Relaxed structures from a DFT study of N on O's site in La2O3 (P-3m1)

They can include metastable forms and reference structures, such as a clean host or a free molecule. Learned potentials proposed many of the starting structures, and made any amorphous part.

A periodic cell (La48NO71, charge -1), relaxed in HSE06:
120
Lattice="0 13.6321 0 11.8057 -6.816 0 0 -6.816 -12.254" pbc="T T T"
O 7.876 -6.818 -12.252
O 7.865 -0.002 -12.251
O 9.842 -10.217 -12.247
O 4.017 -6.767 -12.202
O 5.899 -3.401 -12.247
O 9.778 -3.445 -12.224
O 1.968 -3.33 -12.221
O 0.003 -0.009 -12.249
O 3.933 -0.009 -12.249
O 11.724 0.049 -12.202
O 1.968 3.304 -12.199
O 5.963 3.371 -12.225
La 1.968 5.688 -10.775
La 11.791 -11.366 -10.739
La 9.841 -7.958 -10.726
La 5.9 -7.938 -10.743
La 3.951 -4.55 -10.739
La 7.897 -4.537 -10.733
La 1.968 -1.16 -10.72
La 5.9 -1.142 -10.726
La 9.841 -1.122 -10.743
La 0.02 2.266 -10.739
La 3.915 2.266 -10.739
La 7.844 2.279 -10.733
O 7.873 -9.083 -10.072
O 11.8 -9.088 -10.054
O 1.968 -5.676 -10.108
O 5.925 -5.67 -10.065
O 9.854 -5.694 -10.071
O 3.942 -2.273 -10.054
O 7.868 -2.267 -10.072
O 5.888 1.122 -10.071
O 9.817 1.146 -10.065
O 0.007 4.548 -10.109
O 3.928 4.548 -10.109
O 1.968 1.109 -10.047
O 11.799 -11.367 -8.299
O 5.895 -7.95 -8.302
O 9.836 -7.961 -8.283
O 3.943 -4.551 -8.299
O 7.892 -4.542 -8.292
O 1.968 -1.152 -8.257
O 5.905 -1.145 -8.283
O 9.847 -1.134 -8.302
O 0.013 2.283 -8.298
O 3.923 2.283 -8.298
O 7.849 2.274 -8.292
O 1.968 5.689 -8.337
La 0.014 4.554 -7.658
La 3.922 4.553 -7.658
La 1.968 7.959 -7.653
La 11.802 -9.098 -7.622
La 5.919 -5.674 -7.646
La 9.86 -5.687 -7.639
La 3.939 -2.282 -7.622
La 7.879 -2.275 -7.643
La 1.968 1.126 -7.624
La 5.881 1.129 -7.639
La 9.822 1.142 -7.646
La 7.863 4.541 -7.643
O 7.861 -6.819 -6.125
O 11.754 -6.779 -6.147
O 1.968 -3.489 -6.143
O 5.931 -3.431 -6.146
O 9.847 -3.397 -6.119
O 3.988 0.037 -6.146
O 7.881 -0.003 -6.125
O 5.894 3.419 -6.119
O 9.811 3.386 -6.146
O 1.968 3.46 -6.148
O 0.011 6.804 -6.127
O 3.925 6.804 -6.127
La 9.828 -7.944 -4.612
La 3.929 -4.561 -4.613
La 7.865 -4.544 -4.612
La 11.792 -4.535 -4.612
La 5.914 -1.128 -4.612
La 9.842 -1.14 -4.611
La 3.95 2.281 -4.612
La 7.877 2.273 -4.612
La 1.968 5.675 -4.614
La 5.9 5.676 -4.611
La 0.007 9.072 -4.613
La 1.968 -1.134 -4.53
O 9.83 -5.677 -3.959
O 3.97 -2.293 -4.006
O 7.875 -2.275 -3.959
O 11.804 -2.268 -3.951
O 5.911 1.139 -3.959
O 9.836 1.13 -3.959
O 1.968 1.178 -4.005
O 3.937 4.548 -3.951
O 7.867 4.542 -3.959
O 11.772 4.524 -4.007
O 1.968 7.943 -3.951
O 5.905 7.946 -3.959
O 7.869 -4.544 -2.176
O 11.796 -4.539 -2.175
N 1.968 -1.137 -2.154
O 5.913 -1.132 -2.177
O 9.837 -1.136 -2.169
O 3.945 2.277 -2.175
O 7.872 2.273 -2.176
O 11.804 2.26 -2.176
O 1.968 5.677 -2.177
O 5.904 5.68 -2.168
O 9.828 5.684 -2.177
O 3.937 9.076 -2.175
La 9.842 -5.682 -1.515
La 3.912 -2.261 -1.544
La 7.87 -2.275 -1.514
La 1.968 1.108 -1.544
La 5.9 1.134 -1.515
La 9.836 1.137 -1.515
La 0.006 4.546 -1.512
La 3.93 4.546 -1.512
La 7.871 4.541 -1.514
La 1.968 7.951 -1.513
La 5.905 7.953 -1.515
La 0.023 11.371 -1.544

A periodic cell (La48NO71, charge +1), relaxed in HSE06:
120
Lattice="0 13.6321 0 11.8057 -6.816 0 0 -6.816 -12.254" pbc="T T T"
O 5.948 -10.209 -12.231
O 7.865 -6.817 -12.25
O 9.811 -3.402 -12.248
O 11.782 -0.024 -12.226
La 5.924 -7.931 -10.751
La 9.841 -7.986 -10.712
La 0.001 -4.597 -10.718
La 3.937 -4.561 -10.727
La 7.933 -4.559 -10.739
La 1.953 -1.144 -10.721
La 5.912 -1.111 -10.714
La 9.824 -1.137 -10.749
La 0.038 2.278 -10.723
La 3.988 2.269 -10.721
La 7.857 2.289 -10.711
La 1.964 5.677 -10.742
O 7.884 -9.083 -10.055
O 1.97 -5.699 -10.079
O 9.893 -5.711 -10.122
O 5.94 -5.649 -10.1
O 0.004 -2.327 -10.07
O 3.953 -2.28 -10.079
O 7.858 -2.289 -10.088
O 2.019 1.133 -10.08
O 9.813 1.147 -10.075
O 0 4.539 -10.097
O 3.94 4.547 -10.119
O 5.928 1.142 -10.035
O 11.797 -11.39 -8.296
O 9.854 -7.959 -8.277
O 5.909 -7.93 -8.324
O 3.946 -4.56 -8.301
O 7.931 -4.548 -8.3
O 5.907 -1.132 -8.266
O 9.826 -1.134 -8.316
O 0.028 2.267 -8.311
O 3.953 2.28 -8.307
O 1.959 5.673 -8.293
O 1.964 -1.161 -8.219
O 7.847 2.303 -8.234
La 5.944 -5.663 -7.652
La 11.78 -2.282 -7.684
La 3.956 4.548 -7.688
La 1.975 7.962 -7.669
La 11.802 -9.125 -7.631
La 9.884 -5.694 -7.632
La 3.953 -2.293 -7.64
La 7.874 -2.273 -7.646
La 1.997 1.122 -7.634
La 5.887 1.13 -7.607
La 9.81 1.137 -7.633
La 7.866 4.585 -7.623
O 7.867 -6.812 -6.161
O 5.899 -3.446 -6.165
O 11.8 -6.757 -6.117
O 1.96 -3.528 -6.097
O 9.928 -3.367 -6.106
O 3.938 0.043 -6.138
O 7.889 0 -6.127
O 9.863 3.399 -6.116
O 1.991 3.458 -6.104
O 5.758 3.511 -6.054
O 0.009 6.784 -6.113
O 3.891 6.769 -6.11
La 1.934 5.689 -4.859
La 9.826 -7.948 -4.629
La 3.915 -4.553 -4.601
La 7.845 -4.558 -4.617
La 11.801 -4.533 -4.597
La 9.847 -1.151 -4.609
La 1.967 -1.097 -4.616
La 5.899 -1.112 -4.633
La 3.918 2.347 -4.577
La 7.884 2.276 -4.611
La 5.827 5.661 -4.576
La 0.016 9.091 -4.606
O 9.819 -5.677 -3.976
O 3.927 -2.257 -3.997
O 7.849 -2.284 -3.999
O 9.845 1.132 -3.964
O 1.977 1.165 -3.958
O 5.901 1.163 -3.984
O 7.848 4.545 -3.984
O 5.88 7.935 -3.97
O 0.008 11.388 -3.991
O 0.097 4.595 -3.839
O 1.97 7.838 -3.842
O 3.729 4.665 -3.742
O 11.768 -4.61 -2.172
O 7.857 -4.547 -2.194
O 9.767 -1.151 -2.211
O 1.969 -1.119 -2.182
O 5.894 -1.113 -2.206
O 3.967 2.293 -2.177
O 7.878 2.271 -2.187
O 11.781 2.345 -2.206
O 5.901 5.65 -2.18
O 9.818 5.677 -2.201
O 3.973 9.159 -2.179
La 9.842 1.13 -1.551
La 9.788 -5.711 -1.53
La 11.602 -2.393 -1.46
La 7.819 -2.283 -1.539
La 3.942 -2.211 -1.536
La 5.912 1.147 -1.533
La 1.983 1.169 -1.51
La 7.866 4.537 -1.532
La 11.787 4.597 -1.536
La 5.892 7.932 -1.514
La 1.971 8.192 -1.463
La 4.013 4.504 -1.377
O 1.268 6.088 -0.772
O 5.823 3.46 -0.102
N 0.096 6.757 -0.053
O 9.822 -3.394 -0.039
O 3.953 0.007 -0.014
O 2.043 3.273 -0.037
O 4.113 6.838 -0.024
O 7.874 6.813 -0.009
O 1.95 10.227 -0.045

A periodic cell (La48NO71, charge +2, net moment 1 μB), relaxed in HSE06:
120
Lattice="0 13.6321 0 11.8057 -6.816 0 0 -6.816 -12.254" pbc="T T T"
O 3.962 -6.802 -12.253
O 5.943 -10.209 -12.219
O 7.88 -6.812 -12.231
O 9.811 -3.421 -12.237
O 7.87 -0.011 -12.247
O 11.762 -0.012 -12.219
La 11.778 -11.394 -10.713
La 9.769 -7.979 -10.686
La 5.906 -7.944 -10.744
La 3.972 -4.586 -10.721
La 7.931 -4.556 -10.722
La 11.804 -4.479 -10.698
La 2.064 -1.217 -10.67
La 5.948 -1.129 -10.708
La 9.826 -1.113 -10.738
La 3.956 2.278 -10.72
La 7.828 2.277 -10.711
La 1.96 5.706 -10.744
O 1.96 1.093 -10.151
O 1.966 -5.657 -10.112
O 5.947 -5.66 -10.087
O 9.891 -5.709 -10.093
O 0.002 -2.263 -10.136
O 3.999 -2.307 -10.065
O 7.872 -2.285 -10.073
O 5.888 1.126 -10.063
O 9.803 1.165 -10.067
O 3.92 4.543 -10.119
O 0 4.567 -10.089
O 7.858 -9.099 -10.045
O 11.791 -11.359 -8.316
O 9.831 -7.965 -8.273
O 5.891 -7.94 -8.318
O 3.955 -4.57 -8.302
O 7.932 -4.543 -8.278
O 1.995 -1.189 -8.255
O 5.921 -1.135 -8.264
O 9.834 -1.114 -8.304
O 0.025 2.287 -8.305
O 3.913 2.268 -8.331
O 1.96 5.702 -8.305
O 7.821 2.287 -8.236
La 11.788 -2.26 -7.667
La 3.935 4.545 -7.686
La 1.971 7.983 -7.673
La 11.793 -9.103 -7.639
La 5.949 -5.676 -7.639
La 9.881 -5.693 -7.622
La 3.986 -2.311 -7.606
La 7.892 -2.263 -7.628
La 1.973 1.101 -7.649
La 5.86 1.124 -7.613
La 9.802 1.157 -7.625
La 7.841 4.57 -7.609
O 7.846 -6.821 -6.155
O 5.887 -3.438 -6.15
O 0.024 0.032 -6.167
O 3.926 0.038 -6.154
O 1.972 -3.538 -6.09
O 9.946 -3.349 -6.092
O 7.887 0 -6.112
O 9.862 3.399 -6.129
O 1.983 3.474 -6.106
O 5.751 3.491 -6.072
O 0.033 6.802 -6.091
O 3.882 6.775 -6.096
La 1.949 5.697 -4.844
La 9.821 -7.968 -4.632
La 3.923 -4.551 -4.598
La 7.849 -4.563 -4.613
La 11.804 -4.524 -4.604
La 9.862 -1.15 -4.586
La 1.973 -1.1 -4.612
La 5.914 -1.115 -4.625
La 3.916 2.341 -4.581
La 7.872 2.265 -4.629
La 5.833 5.664 -4.58
La 0.028 9.08 -4.589
O 9.826 -5.689 -3.995
O 7.865 -2.288 -3.985
O 3.932 -2.249 -3.989
O 9.838 1.14 -3.958
O 1.971 1.165 -3.957
O 5.895 1.158 -3.984
O 7.848 4.535 -3.994
O 5.882 7.936 -3.96
O 0.013 11.381 -3.984
O 0.112 4.583 -3.803
O 1.991 7.839 -3.797
O 3.748 4.654 -3.747
O 7.855 -4.561 -2.192
O 11.761 -4.632 -2.173
O 1.971 -1.104 -2.173
O 5.911 -1.113 -2.198
O 9.786 -1.146 -2.184
O 3.965 2.27 -2.171
O 7.868 2.27 -2.197
O 11.788 2.331 -2.182
O 5.925 5.659 -2.178
O 9.816 5.661 -2.204
O 3.995 9.176 -2.166
La 9.792 1.163 -1.564
La 9.781 -5.735 -1.534
La 7.828 -2.292 -1.536
La 3.954 -2.191 -1.532
La 5.91 1.141 -1.531
La 1.984 1.169 -1.518
La 7.869 4.533 -1.534
La 11.792 4.595 -1.538
La 5.898 7.928 -1.517
La 11.584 -2.468 -1.441
La 4.044 4.488 -1.387
La 2.026 8.248 -1.442
O 1.029 6.226 -0.69
O 9.813 -3.418 -0.054
N 11.769 0.023 -0.106
O 2.029 3.415 -0.097
O 5.851 3.446 -0.091
O 3.995 6.771 -0.081
O 1.96 10.248 -0.057

A periodic cell (La48NO71, charge +3, net moment 2 μB), relaxed in HSE06:
120
Lattice="0 13.6321 0 11.8057 -6.816 0 0 -6.816 -12.254" pbc="T T T"
O 5.938 -10.207 -12.222
O 7.898 -6.805 -12.209
N 11.595 -6.702 -12.172
O 9.82 -3.443 -12.219
O 7.879 -0.018 -12.248
O 11.763 -0.009 -12.211
La 11.737 -11.376 -10.713
La 5.896 -7.953 -10.749
La 4.015 -4.584 -10.712
La 7.936 -4.559 -10.71
La 2.063 -1.218 -10.665
La 5.978 -1.166 -10.708
La 9.832 -1.097 -10.735
La 3.917 2.305 -10.728
La 7.796 2.25 -10.717
La 1.961 5.753 -10.746
La 9.711 -7.978 -10.634
La 11.772 -4.432 -10.638
O 11.779 -9.046 -10.15
O 1.913 1.099 -10.163
O 5.948 -5.668 -10.083
O 1.971 -5.599 -10.149
O 3.997 -2.299 -10.091
O 7.888 -2.283 -10.069
O 5.84 1.097 -10.12
O 9.787 1.172 -10.063
O 0.014 4.591 -10.078
O 3.901 4.556 -10.125
O 7.837 -9.124 -10.047
O 9.882 -5.706 -10.038
O 3.896 2.274 -8.353
O 11.779 -11.349 -8.322
O 9.801 -7.973 -8.26
O 5.884 -7.946 -8.332
O 3.97 -4.556 -8.304
O 7.924 -4.537 -8.262
O 1.992 -1.195 -8.272
O 5.931 -1.147 -8.292
O 9.843 -1.103 -8.299
O 0.012 2.31 -8.271
O 7.791 2.265 -8.255
O 1.96 5.744 -8.304
La 1.972 1.095 -7.654
La 3.928 4.55 -7.693
La 1.974 8.021 -7.686
La 11.781 -9.096 -7.638
La 5.955 -5.692 -7.632
La 9.858 -5.699 -7.6
La 3.99 -2.289 -7.61
La 7.904 -2.255 -7.616
La 11.793 -2.231 -7.65
La 5.832 1.109 -7.633
La 9.783 1.168 -7.619
La 7.813 4.548 -7.595
O 7.821 -6.83 -6.168
O 0.027 0.001 -6.168
O 3.928 0.029 -6.213
O 1.973 -3.531 -6.095
O 5.895 -3.414 -6.116
O 9.937 -3.331 -6.072
O 7.871 -0.011 -6.113
O 9.837 3.394 -6.14
O 2.005 3.484 -6.118
O 5.763 3.485 -6.083
O 0.033 6.811 -6.061
O 3.908 6.783 -6.1
La 1.977 5.699 -4.869
La 9.825 -7.998 -4.627
La 3.963 -4.526 -4.637
La 7.867 -4.547 -4.612
La 1.967 -1.128 -4.619
La 5.942 -1.117 -4.618
La 9.891 -1.149 -4.565
La 0.001 2.26 -4.645
La 3.912 2.346 -4.589
La 7.843 2.27 -4.647
La 5.842 5.68 -4.582
La 0.038 9.045 -4.574
O 9.822 -5.713 -4.02
O 3.942 -2.226 -3.998
O 1.981 1.144 -3.981
O 9.818 1.149 -3.963
O 5.875 1.157 -3.986
O 7.841 4.54 -3.992
O 5.906 7.946 -3.961
O 0.015 11.329 -3.961
O 7.907 -2.27 -3.944
O 0.139 4.556 -3.816
O 3.76 4.655 -3.757
O 2.028 7.841 -3.809
O 11.764 -4.694 -2.229
O 7.87 -4.558 -2.189
O 1.964 -1.115 -2.176
O 5.942 -1.107 -2.184
O 3.943 2.264 -2.163
O 7.828 2.289 -2.212
O 9.83 5.629 -2.198
O 5.929 5.684 -2.161
O 4.048 9.21 -2.213
O 9.863 -1.125 -2.113
O -0.001 9.065 -2.116
La 9.729 1.197 -1.589
La 9.783 -5.764 -1.542
La 11.634 -2.576 -1.495
La 7.866 -2.284 -1.52
La 3.974 -2.174 -1.538
La 1.986 1.134 -1.545
La 5.89 1.145 -1.534
La 7.861 4.543 -1.534
La 11.804 4.55 -1.529
La 5.926 7.95 -1.536
La 2.146 8.258 -1.494
La 4.037 4.497 -1.404
O 0.718 6.405 -0.55
O 1.928 3.604 -0.226
O 3.773 6.772 -0.22
O 9.865 -3.47 -0.093
O 5.851 3.447 -0.066
O 2.016 10.23 -0.096
O 3.956 0.022 -0.006

A periodic cell (La48NO71, charge +5), relaxed in HSE06:
120
Lattice="0 13.6321 0 11.8057 -6.816 0 0 -6.816 -12.254" pbc="T T T"
O 9.915 -10.318 -12.176
O 0.009 -0.058 -12.205
O 7.905 0.004 -12.243
La 9.868 -7.962 -10.765
La 5.903 -1.092 -10.789
La 7.92 2.269 -10.76
La 5.951 -7.944 -10.744
La 7.868 -4.59 -10.725
La 11.747 -4.582 -10.729
La 3.997 -4.526 -10.679
La 9.785 -1.171 -10.72
La 1.959 -1.116 -10.726
La 3.987 2.313 -10.718
La 1.917 5.581 -10.671
La 11.637 -11.321 -10.58
O 1.898 -5.675 -10.303
O 7.807 -2.326 -10.174
O 2.006 1.193 -10.166
O 5.904 1.163 -10.151
O 7.892 -9.081 -10.139
O 5.918 -5.676 -10.062
O 9.802 -5.692 -10.116
O 3.948 -2.259 -10.094
O 11.76 -2.312 -10.052
O 3.951 4.566 -10.093
O 0.003 -2.271 -10.043
O 9.801 1.076 -10.007
O 5.918 -1.115 -8.388
O 11.775 -11.382 -8.253
O 5.94 -7.941 -8.328
O 9.857 -7.937 -8.308
O 3.897 -4.583 -8.292
O 11.779 -4.581 -8.328
O 7.876 -4.537 -8.288
O 9.781 -1.195 -8.256
O 7.894 2.297 -8.321
O 1.942 5.654 -8.271
O 1.962 -1.142 -8.217
O 3.976 2.312 -8.239
La 11.75 -9.117 -7.672
La 4 -2.297 -7.721
La 5.984 1.117 -7.726
La 1.958 1.167 -7.705
La 3.986 4.642 -7.711
La 5.91 -5.685 -7.61
La 9.8 -5.681 -7.639
La 7.798 -2.281 -7.648
La 11.745 -2.295 -7.636
La 9.795 1.081 -7.572
La 7.899 4.562 -7.648
La 1.942 7.916 -7.616
O 5.848 -3.34 -6.194
O 7.786 0.052 -6.168
O 3.935 6.749 -6.151
O 7.876 -6.811 -6.143
O 1.951 -3.453 -6.109
O 3.942 0.005 -6.104
O 5.93 3.45 -6.123
O 9.882 3.453 -6.089
O 0.002 6.789 -6.132
O 9.953 -3.503 -6.041
O 0.143 0.062 -5.992
O 1.95 3.176 -5.994
La 1.961 -1.359 -5.061
La 4.124 2.391 -5.075
La 9.881 -7.978 -4.585
La 7.887 -4.55 -4.6
La 3.932 -4.545 -4.584
La 11.736 -4.529 -4.646
La 9.844 -1.162 -4.59
La 5.849 -1.096 -4.615
La 11.802 2.238 -4.586
La 7.876 2.277 -4.578
La 1.984 5.637 -4.597
La 5.928 5.694 -4.59
O 7.849 -2.263 -3.998
O 9.825 1.107 -3.96
O 1.982 7.918 -3.965
O 5.905 7.973 -3.966
O 9.835 -5.694 -3.936
O 3.821 -2.253 -3.913
O 11.804 -2.295 -3.943
O 5.82 1.235 -3.908
O 3.977 4.424 -3.906
O 7.884 4.548 -3.946
O 0.141 11.37 -3.883
N 2.611 0.77 -3.4
O 3.214 1.642 -2.754
O 2.18 -0.197 -2.749
O 7.89 -4.533 -2.162
O 5.903 -1.136 -2.221
O 0.154 2.165 -2.176
O 11.797 2.217 -2.16
O 7.885 2.268 -2.152
O 1.957 5.689 -2.207
O 5.922 5.709 -2.162
O 9.823 5.652 -2.194
O 3.933 9.082 -2.153
O 9.838 -1.179 -2.149
La 7.847 -2.269 -1.563
La 9.848 -5.709 -1.538
La 4.008 -2.303 -1.484
La 5.96 1.094 -1.489
La 9.829 1.099 -1.528
La 11.696 4.448 -1.465
La 0.022 4.512 -1.54
La 7.873 4.547 -1.547
La 3.945 4.666 -1.48
La 1.971 7.924 -1.548
La 5.922 7.972 -1.532
La 1.745 1.255 -0.699
O 5.602 3.244 -0.208
O 1.963 10.585 -0.19
O 5.796 -3.329 -0.082
O 7.754 0.042 -0.071
O 3.875 0.088 -0.14
O 9.931 3.424 -0.066
O 2.032 3.478 -0.074
O 3.93 6.708 -0.085
O 11.772 6.703 -0.05

A periodic cell (La48NO71, charge +6, net moment 1 μB), relaxed in HSE06:
120
Lattice="0 13.6321 0 11.8057 -6.816 0 0 -6.816 -12.254" pbc="T T T"
O 7.839 -6.86 -12.232
O 5.983 3.333 -12.164
La 5.958 -7.933 -10.726
La 9.831 -7.901 -10.703
La 3.898 -4.569 -10.72
La 7.796 -4.567 -10.692
La 0.021 -4.464 -10.681
La 9.735 -1.252 -10.684
La 1.942 -1.068 -10.724
La 5.821 -1.148 -10.71
La 0.042 2.308 -10.698
La 3.986 2.271 -10.714
La 2.11 5.619 -10.7
O 9.803 1.111 -10.556
La 7.707 2.348 -10.539
O 9.847 -5.601 -10.167
O 0.025 4.63 -10.167
O 1.905 -5.734 -10.147
O 5.849 -5.667 -10.084
O 0.004 -2.268 -10.071
O 3.842 -2.296 -10.142
O 7.805 -2.293 -10.055
O 1.986 1.175 -10.092
O 4.009 4.55 -10.075
O 7.887 -9.061 -10.004
O 5.874 1.101 -9.97
O 7.833 -4.559 -8.283
O 3.881 -4.537 -8.325
O 5.832 -1.185 -8.261
O 9.808 -1.157 -8.306
O 1.928 -1.092 -8.297
O 11.714 2.225 -8.307
O 0.026 2.316 -8.29
O 2.021 5.647 -8.328
O 5.958 -7.908 -8.25
O 9.867 -7.919 -8.242
O 3.963 2.316 -8.243
O 7.906 2.259 -8.237
La 0.019 -2.325 -7.669
La 2.041 1.167 -7.672
La 0.047 4.612 -7.706
La 5.817 -5.649 -7.641
La 9.824 -5.633 -7.65
La 3.843 -2.269 -7.634
La 7.787 -2.261 -7.631
La 5.891 1.084 -7.557
La 7.883 4.547 -7.62
La 4.007 4.598 -7.597
La 1.951 7.923 -7.633
La 9.805 1.045 -7.52
O 1.91 -3.425 -6.192
O 11.78 -0.098 -6.163
O 7.894 -0.031 -6.21
O 3.891 6.842 -6.209
O 5.96 -3.473 -6.067
O 3.911 0.031 -6.147
O 1.884 3.41 -6.075
O 9.847 3.483 -6.058
O 6.009 3.483 -6.049
O 8.11 -6.737 -5.909
O 11.701 -6.732 -5.92
O 9.862 -3.646 -5.932
La 9.897 -8.095 -4.855
La 0.161 2.33 -4.874
La 7.728 -4.486 -4.692
La 3.894 -4.557 -4.621
La 9.86 -1.21 -4.566
La 1.947 -1.1 -4.561
La 5.872 -1.132 -4.606
La 4.009 2.294 -4.617
La 7.895 2.3 -4.557
La 1.971 5.648 -4.574
La 5.979 5.665 -4.571
La 0.018 9.043 -4.604
O 3.9 -2.267 -3.982
O 7.848 -2.246 -3.971
O 5.946 1.131 -3.976
O 9.843 1.098 -3.991
O 3.956 4.565 -3.982
O 1.961 7.912 -3.958
O 5.85 7.936 -3.98
O 2.028 1.2 -3.903
O 11.804 4.475 -3.891
O 0.018 4.399 -3.805
O 8.035 4.603 -3.792
O 10.328 -7.202 -2.397
O 11.418 -5.255 -2.374
O 7.873 -4.561 -2.258
O 5.875 -1.142 -2.175
O 9.827 -1.119 -2.185
O 4.05 2.311 -2.188
O 5.879 5.663 -2.201
O 0.012 8.989 -2.158
O 3.91 9.099 -2.184
O 1.992 -1.139 -2.137
O 7.895 2.25 -2.141
O 1.984 5.662 -2.141
N 11.362 -6.507 -1.974
La 5.817 7.925 -1.553
La 3.937 -2.287 -1.547
La 7.845 -2.214 -1.546
La 2.236 1.148 -1.52
La 5.958 1.115 -1.512
La 9.835 1.098 -1.535
La 3.958 4.562 -1.541
La 2.005 7.906 -1.509
La 0.128 11.145 -1.506
La 7.768 4.481 -1.421
La 0.002 4.635 -1.433
La 9.334 -5.415 -0.834
O 11.624 -6.674 -0.664
O 1.735 3.216 -0.175
O 9.872 3.74 -0.176
O 9.818 -3.281 -0.076
O 7.721 6.741 -0.078
O 3.906 0.058 -0.047
O 5.981 3.45 -0.042
O 0.012 6.699 -0.029
O 3.965 6.848 0
O 1.923 10.242 -0.041

A periodic cell (La48NO71, charge +7), relaxed in HSE06:
120
Lattice="0 13.6321 0 11.8057 -6.816 0 0 -6.816 -12.254" pbc="T T T"
O 11.774 -6.958 -12.242
O 7.859 -6.877 -12.24
La 5.993 -7.952 -10.706
La 9.837 -7.922 -10.692
La 7.789 -4.573 -10.674
La 11.777 -4.56 -10.664
La 0.014 -4.49 -10.664
La 3.898 -4.517 -10.712
La 9.75 -1.258 -10.672
La 1.93 -1.064 -10.735
La 5.851 -1.147 -10.728
La 4.019 2.254 -10.696
La 2.061 5.631 -10.742
La 7.778 2.312 -10.558
O 9.822 1.085 -10.394
O 1.928 -5.719 -10.161
O 3.849 -2.271 -10.165
O 0.015 4.569 -10.174
O 5.819 -5.69 -10.128
O 9.81 -5.631 -10.11
O 0.011 -2.292 -10.073
O 7.824 -2.306 -10.053
O 1.99 1.215 -10.144
O 4.002 4.553 -10.138
O 7.887 -9.095 -10.021
O 5.904 1.119 -10.005
O 3.882 -4.523 -8.36
O 2.012 5.642 -8.357
O 5.965 -7.914 -8.27
O 5.852 -1.168 -8.311
O 9.817 -1.197 -8.298
O 1.907 -1.059 -8.327
O 7.917 2.247 -8.259
O 11.748 2.221 -8.277
O 0.006 2.27 -8.288
O 3.98 2.31 -8.25
O 9.869 -7.937 -8.244
O 7.792 -4.563 -8.231
La 0.018 -2.325 -7.679
La 3.851 -2.241 -7.66
La 2.041 1.186 -7.696
La 0.061 4.579 -7.698
La 5.771 -5.662 -7.643
La 9.794 -5.657 -7.611
La 7.776 -2.242 -7.629
La 9.811 1.024 -7.573
La 5.926 1.072 -7.569
La 7.893 4.522 -7.609
La 3.999 4.611 -7.628
La 1.981 7.898 -7.65
O 7.868 -0.037 -6.263
O 3.882 6.853 -6.297
O 2.002 -3.301 -6.17
O 3.894 -0.075 -6.166
O 11.803 -0.143 -6.148
O 1.867 3.417 -6.101
O 6.04 3.485 -6.052
O 9.819 3.474 -6.053
O 5.829 -3.394 -6.016
O 8.123 -6.77 -5.876
O 11.743 -6.778 -5.896
O 9.876 -3.682 -5.889
La 9.919 -8.134 -4.79
La 0.186 2.305 -4.822
La 7.706 -4.478 -4.722
La 1.89 -1.084 -4.724
La 3.869 -4.467 -4.592
La 9.859 -1.257 -4.581
La 5.8 -1.144 -4.572
La 11.799 2.158 -4.629
La 4.048 2.338 -4.64
La 7.903 2.28 -4.572
La 1.965 5.649 -4.584
La 6.02 5.678 -4.58
O 7.815 -2.251 -3.993
O 9.817 1.043 -4.005
O 5.941 1.111 -3.985
O 2.13 1.235 -3.951
O 3.973 4.612 -4.004
O 1.989 7.923 -3.976
O 5.826 7.956 -4.009
O 0.014 11.167 -3.922
O 0.037 4.37 -3.781
O 8.051 4.581 -3.766
O 3.718 -2.144 -3.74
O 11.559 -5.403 -2.293
O 7.925 -4.599 -2.311
O 0.897 -0.521 -2.317
O 10.457 6.296 -2.277
O 5.904 -1.153 -2.155
O 9.824 -1.182 -2.197
O 11.785 2.045 -2.173
O 7.88 2.228 -2.153
O 4.122 2.396 -2.201
O 5.926 5.684 -2.207
O 3.938 9.098 -2.176
O 1.981 5.685 -2.143
N 11.61 -6.707 -1.879
La 7.852 -2.26 -1.561
La 5.852 7.937 -1.574
La 9.78 1.021 -1.533
La 5.966 1.105 -1.53
La 2.281 1.369 -1.502
La 11.766 4.147 -1.47
La 3.988 4.642 -1.548
La 2.033 7.91 -1.532
La 4.041 -2.336 -1.406
La 7.764 4.456 -1.411
La 0.004 4.647 -1.42
La 9.412 -5.468 -0.908
O 11.658 -6.727 -0.481
O 3.73 -0.032 -0.24
O 1.806 3.286 -0.173
O 1.917 10.428 -0.234
O 9.849 -3.351 -0.059
O 9.851 3.582 -0.146
O 7.795 6.728 -0.064
O 6 3.469 -0.026
O 3.99 6.861 -0.035
O 5.928 10.188 -0.035
